Relaxed structures from a DFT study of OH adsorbed on Rh(111) precovered with 1.9 (EtCp) per nm²

They can include metastable forms and reference structures, such as a clean host or a free molecule. Learned potentials proposed many of the starting structures, and made any amorphous part.

A slab (C21H28ORh100), relaxed in rev-vdW-DF2 with the first 50 atoms held:
150
Lattice="13.4753 0 0 -6.7377 11.67 0 0 0 25" pbc="T T F"
Rh 0 1.556 6
Rh 2.695 1.556 6
Rh 5.39 1.556 6
Rh 8.085 1.556 6
Rh 10.78 1.556 6
Rh -1.347 3.89 6
Rh 1.348 3.89 6
Rh 4.043 3.89 6
Rh 6.738 3.89 6
Rh 9.433 3.89 6
Rh -2.695 6.224 6
Rh 0 6.224 6
Rh 2.695 6.224 6
Rh 5.39 6.224 6
Rh 8.085 6.224 6
Rh -4.043 8.558 6
Rh -1.347 8.558 6
Rh 1.348 8.558 6
Rh 4.043 8.558 6
Rh 6.738 8.558 6
Rh -5.39 10.892 6
Rh -2.695 10.892 6
Rh 0 10.892 6
Rh 2.695 10.892 6
Rh 5.39 10.892 6
Rh 1.348 0.778 8.2
Rh 4.043 0.778 8.2
Rh 6.738 0.778 8.2
Rh 9.433 0.778 8.2
Rh 12.128 0.778 8.2
Rh 0 3.112 8.2
Rh 2.695 3.112 8.2
Rh 5.39 3.112 8.2
Rh 8.085 3.112 8.2
Rh 10.78 3.112 8.2
Rh -1.347 5.446 8.2
Rh 1.348 5.446 8.2
Rh 4.043 5.446 8.2
Rh 6.738 5.446 8.2
Rh 9.433 5.446 8.2
Rh -2.695 7.78 8.2
Rh 0 7.78 8.2
Rh 2.695 7.78 8.2
Rh 5.39 7.78 8.2
Rh 8.085 7.78 8.2
Rh -4.043 10.114 8.2
Rh -1.347 10.114 8.2
Rh 1.348 10.114 8.2
Rh 4.043 10.114 8.2
Rh 6.738 10.114 8.2
Rh 8.088 4.669 10.346
Rh 6.727 7.004 10.346
Rh 2.705 0.004 10.377
Rh 1.341 2.341 10.379
Rh 4.041 2.344 10.363
Rh 6.741 2.327 10.356
Rh 9.446 2.324 10.369
Rh 12.118 2.327 10.364
Rh 5.399 4.647 10.409
Rh 0.011 4.654 10.38
Rh 2.698 4.662 10.378
Rh 10.763 4.661 10.391
Rh -4.039 7.029 10.372
Rh -1.344 7.004 10.365
Rh 1.356 6.996 10.362
Rh 4.035 6.998 10.362
Rh -5.377 9.335 10.367
Rh -2.697 9.338 10.374
Rh -0.007 9.326 10.361
Rh 5.39 9.345 10.366
Rh 2.694 9.352 10.383
Rh -6.736 11.667 10.372
Rh -1.355 11.665 10.372
Rh 1.356 11.657 10.368
Rh 4.042 11.665 10.374
Rh 8.062 1.518 12.481
Rh 0.009 1.569 12.508
Rh 2.693 1.551 12.503
Rh 5.397 1.558 12.506
Rh -1.364 3.895 12.52
Rh -2.7 6.214 12.508
Rh -0.017 6.237 12.508
Rh 5.412 6.247 12.51
Rh 8.069 6.274 12.495
Rh 1.335 8.546 12.519
Rh 4.044 8.531 12.511
Rh 6.73 8.555 12.514
Rh -5.413 10.902 12.507
Rh 0.014 10.889 12.502
Rh 6.769 3.898 12.579
Rh 9.42 3.924 12.571
Rh 2.693 6.233 12.612
Rh -1.35 8.545 12.614
Rh 5.391 10.869 12.605
Rh 10.79 1.563 12.663
Rh 4.068 3.886 12.674
Rh -2.684 10.916 12.681
Rh 1.324 3.899 12.757
Rh -4.051 8.556 12.756
Rh 2.687 10.869 12.76
O 8.088 3.736 14.251
C 2.745 5.618 14.635
C -1.854 8.876 14.642
C 4.892 11.147 14.637
C 11.55 0.949 14.662
C 10.171 1.35 14.711
C 3.49 3.366 14.713
H 8.05 4.608 14.691
C 3.93 4.733 14.672
C -1.98 10.35 14.671
C -3.374 10.702 14.715
C 9.354 0.123 14.754
C 2.014 3.367 14.759
C 1.554 4.734 14.778
C -3.237 8.336 14.783
C -4.153 9.449 14.757
C 3.493 10.648 14.782
H -1.216 3.884 14.892
H 1.276 8.787 14.872
H 12.382 1.571 14.993
H 4.903 5.074 15.031
H -0.075 6.124 14.971
H -3.013 6.202 14.957
H 7.943 6.685 14.993
H -1.173 10.998 15.024
H 9.796 2.306 15.076
H 4.088 2.537 15.094
H 3.777 8.543 15.083
H -3.77 11.642 15.106
H 8.34 0.132 15.159
H 1.454 2.525 15.171
H 2.768 6.55 15.21
H -1.053 8.402 15.224
H -5.167 9.416 15.159
H 5.689 10.642 15.199
C 0.349 5.258 15.525
C -3.451 7.045 15.535
C 3.249 9.387 15.575
C -0.754 4.256 15.83
C 1.792 9.027 15.826
C 8.58 6.727 15.901
H 1.244 9.855 16.302
H -0.374 3.389 16.393
H -1.552 4.722 16.426
H 8.515 5.765 16.434
H 0.73 5.679 16.478
H -2.846 7.109 16.462
H 1.709 8.148 16.483
H 3.761 9.528 16.549
H 8.146 7.497 16.558

A slab (C21H28ORh100), relaxed in rev-vdW-DF2 with the first 50 atoms held:
150
Lattice="13.4753 0 0 -6.7377 11.67 0 0 0 25" pbc="T T F"
Rh 0 1.556 6
Rh 2.695 1.556 6
Rh 5.39 1.556 6
Rh 8.085 1.556 6
Rh 10.78 1.556 6
Rh -1.347 3.89 6
Rh 1.348 3.89 6
Rh 4.043 3.89 6
Rh 6.738 3.89 6
Rh 9.433 3.89 6
Rh -2.695 6.224 6
Rh 0 6.224 6
Rh 2.695 6.224 6
Rh 5.39 6.224 6
Rh 8.085 6.224 6
Rh -4.043 8.558 6
Rh -1.347 8.558 6
Rh 1.348 8.558 6
Rh 4.043 8.558 6
Rh 6.738 8.558 6
Rh -5.39 10.892 6
Rh -2.695 10.892 6
Rh 0 10.892 6
Rh 2.695 10.892 6
Rh 5.39 10.892 6
Rh 1.348 0.778 8.2
Rh 4.043 0.778 8.2
Rh 6.738 0.778 8.2
Rh 9.433 0.778 8.2
Rh 12.128 0.778 8.2
Rh 0 3.112 8.2
Rh 2.695 3.112 8.2
Rh 5.39 3.112 8.2
Rh 8.085 3.112 8.2
Rh 10.78 3.112 8.2
Rh -1.347 5.446 8.2
Rh 1.348 5.446 8.2
Rh 4.043 5.446 8.2
Rh 6.738 5.446 8.2
Rh 9.433 5.446 8.2
Rh -2.695 7.78 8.2
Rh 0 7.78 8.2
Rh 2.695 7.78 8.2
Rh 5.39 7.78 8.2
Rh 8.085 7.78 8.2
Rh -4.043 10.114 8.2
Rh -1.347 10.114 8.2
Rh 1.348 10.114 8.2
Rh 4.043 10.114 8.2
Rh 6.738 10.114 8.2
Rh 5.397 0.002 10.345
Rh 8.091 0.002 10.349
Rh -2.693 9.332 10.346
Rh -1.339 2.329 10.363
Rh 1.337 2.336 10.364
Rh 4.034 2.335 10.351
Rh 9.439 2.338 10.365
Rh 6.741 2.358 10.375
Rh -0.001 4.683 10.381
Rh 2.696 4.677 10.368
Rh 5.403 4.665 10.367
Rh 8.084 4.668 10.374
Rh 10.774 4.668 10.358
Rh -1.339 6.989 10.382
Rh 1.345 6.999 10.376
Rh 4.045 6.997 10.371
Rh 6.749 7.004 10.376
Rh 9.426 7.002 10.378
Rh -5.377 9.334 10.396
Rh -0.005 9.306 10.412
Rh 2.685 9.326 10.363
Rh 5.389 9.34 10.382
Rh -4.06 11.664 10.363
Rh 4.061 11.655 10.377
Rh 6.737 11.664 10.376
Rh 8.075 1.529 12.506
Rh 2.714 1.576 12.509
Rh 5.379 1.557 12.519
Rh 10.761 1.564 12.507
Rh -1.359 3.88 12.518
Rh 1.345 3.867 12.51
Rh 4.04 3.879 12.512
Rh -2.679 6.185 12.486
Rh 5.367 6.228 12.507
Rh 6.735 8.548 12.504
Rh 4.049 8.571 12.511
Rh -2.678 10.95 12.489
Rh 0.001 10.917 12.517
Rh 2.68 10.895 12.514
Rh -0.005 1.566 12.612
Rh 9.431 3.87 12.607
Rh 2.699 6.198 12.596
Rh -4.021 8.582 12.556
Rh -1.392 8.598 12.558
Rh 6.729 3.874 12.749
Rh 8.082 6.231 12.671
Rh 1.341 8.568 12.673
Rh -5.377 10.896 12.683
Rh -0.001 6.208 12.765
Rh 5.366 10.901 12.758
O -2.779 8.493 14.278
C 0.029 0.966 14.638
C 8.931 4.205 14.637
C 2.241 6.455 14.637
H -2.758 9.405 14.64
C 1.22 0.091 14.679
C 8.788 5.678 14.663
C 7.388 6.006 14.711
C 2.161 7.926 14.659
C 0.779 8.322 14.722
C -5.948 10.39 14.72
C 12.318 0.074 14.779
C 7.557 3.644 14.776
C 6.626 4.743 14.759
C 0.846 5.954 14.794
C -0.033 7.09 14.772
C 6.051 10.382 14.764
H 7.858 1.52 14.916
H 5.328 1.841 14.893
H -1.393 4.125 14.881
H 2.824 10.865 14.895
H 2.188 0.445 15.039
H 10.677 1.45 14.967
H 9.583 6.35 14.997
H 2.994 8.548 14.988
H 1.108 3.838 15.059
H 6.983 6.943 15.098
H 0.422 9.271 15.127
H -5.351 9.559 15.1
H 0.042 1.9 15.208
H 9.741 3.74 15.213
H 5.614 4.693 15.164
H 3.049 5.951 15.184
H -1.053 7.102 15.158
H 5.496 9.536 15.176
C 11.109 0.59 15.525
C 7.367 2.332 15.499
C 0.598 4.683 15.569
C 5.933 1.934 15.818
C -0.862 4.344 15.833
C 3.279 11.247 15.833
H 5.905 0.96 16.329
H -1.391 5.176 16.322
H 9.213 0.037 16.425
H 7.947 2.403 16.442
H 3.669 10.388 16.4
H 11.486 1.018 16.476
H 5.437 2.676 16.463
H -0.954 3.46 16.481
H 1.125 4.802 16.538

A slab (C21H28ORh100), relaxed in rev-vdW-DF2 with the first 50 atoms held:
150
Lattice="13.4753 0 0 -6.7377 11.67 0 0 0 25" pbc="T T F"
Rh 0 1.556 6
Rh 2.695 1.556 6
Rh 5.39 1.556 6
Rh 8.085 1.556 6
Rh 10.78 1.556 6
Rh -1.347 3.89 6
Rh 1.348 3.89 6
Rh 4.043 3.89 6
Rh 6.738 3.89 6
Rh 9.433 3.89 6
Rh -2.695 6.224 6
Rh 0 6.224 6
Rh 2.695 6.224 6
Rh 5.39 6.224 6
Rh 8.085 6.224 6
Rh -4.043 8.558 6
Rh -1.347 8.558 6
Rh 1.348 8.558 6
Rh 4.043 8.558 6
Rh 6.738 8.558 6
Rh -5.39 10.892 6
Rh -2.695 10.892 6
Rh 0 10.892 6
Rh 2.695 10.892 6
Rh 5.39 10.892 6
Rh 1.348 0.778 8.2
Rh 4.043 0.778 8.2
Rh 6.738 0.778 8.2
Rh 9.433 0.778 8.2
Rh 12.128 0.778 8.2
Rh 0 3.112 8.2
Rh 2.695 3.112 8.2
Rh 5.39 3.112 8.2
Rh 8.085 3.112 8.2
Rh 10.78 3.112 8.2
Rh -1.347 5.446 8.2
Rh 1.348 5.446 8.2
Rh 4.043 5.446 8.2
Rh 6.738 5.446 8.2
Rh 9.433 5.446 8.2
Rh -2.695 7.78 8.2
Rh 0 7.78 8.2
Rh 2.695 7.78 8.2
Rh 5.39 7.78 8.2
Rh 8.085 7.78 8.2
Rh -4.043 10.114 8.2
Rh -1.347 10.114 8.2
Rh 1.348 10.114 8.2
Rh 4.043 10.114 8.2
Rh 6.738 10.114 8.2
Rh 6.741 2.331 10.346
Rh 8.093 4.669 10.347
Rh 6.731 7.002 10.348
Rh 2.703 0.003 10.374
Rh 5.379 0.001 10.376
Rh 1.345 2.342 10.387
Rh 4.057 2.333 10.397
Rh 9.431 2.306 10.417
Rh 12.117 2.323 10.366
Rh -2.689 4.668 10.351
Rh 0.017 4.653 10.379
Rh 2.695 4.662 10.376
Rh 5.374 4.662 10.364
Rh -4.038 7.026 10.374
Rh -1.342 7.006 10.367
Rh 1.355 6.995 10.36
Rh 4.034 7.006 10.365
Rh -5.377 9.334 10.365
Rh -2.697 9.337 10.374
Rh -0.006 9.335 10.358
Rh 2.697 9.34 10.363
Rh 5.394 9.346 10.373
Rh 1.354 11.658 10.373
Rh 4.044 11.667 10.375
Rh 6.732 11.661 10.386
Rh 0.007 1.573 12.514
Rh 2.692 1.551 12.504
Rh -1.36 3.892 12.52
Rh 6.756 3.947 12.491
Rh 9.436 3.911 12.523
Rh -2.703 6.197 12.507
Rh -0.018 6.233 12.506
Rh 5.414 6.243 12.507
Rh 8.078 6.224 12.52
Rh 4.045 8.536 12.51
Rh 6.742 8.542 12.508
Rh 1.343 8.551 12.514
Rh -5.403 10.894 12.503
Rh 0.013 10.856 12.481
Rh 5.416 1.583 12.559
Rh 8.046 1.592 12.56
Rh 2.701 6.243 12.601
Rh -1.348 8.541 12.609
Rh 2.673 10.878 12.627
Rh 10.765 1.561 12.702
Rh 4.056 3.893 12.685
Rh -4.049 8.542 12.747
Rh -2.699 10.903 12.671
Rh 5.392 10.863 12.68
Rh 1.326 3.912 12.772
O 6.691 1.466 14.272
C 2.785 5.678 14.63
C -1.855 8.888 14.636
C 10.166 0.965 14.688
C 11.586 1.177 14.716
H 6.715 2.37 14.652
C 3.478 3.412 14.728
C 3.95 4.769 14.674
C -2.007 10.36 14.664
C 4.479 10.525 14.68
C -3.408 10.681 14.708
C 3.139 11.171 14.682
C 5.508 11.529 14.714
C 2.001 3.448 14.784
C 1.576 4.825 14.786
C -3.227 8.32 14.775
H 1.53 8.77 14.842
C -4.164 9.413 14.756
H -2.922 6.197 14.917
H 8.022 6.517 14.893
H -1.246 4.107 14.961
H 4.93 5.096 15.031
H -0.011 6.265 14.954
H 4.629 9.502 15.03
H -1.218 11.036 15.003
H 9.441 1.67 15.1
H 12.066 2.064 15.121
H 4.054 2.568 15.11
H 6.51 11.378 15.121
H -3.817 11.617 15.094
H 1.426 2.625 15.213
H 2.829 6.623 15.183
H -1.042 8.429 15.213
H -5.176 9.355 15.162
H 1.125 11.223 15.405
C 0.396 5.404 15.53
C -3.414 7.009 15.498
C 2.069 10.718 15.669
C 8.628 6.608 15.818
C 1.852 9.218 15.806
C -0.729 4.446 15.881
H 2.77 8.696 16.122
H 8.603 5.632 16.324
H -0.355 3.562 16.421
H -2.835 7.082 16.441
H -1.479 4.936 16.517
H 0.804 5.846 16.461
H 8.132 7.347 16.467
H 1.072 9.004 16.553
H 2.359 11.122 16.662
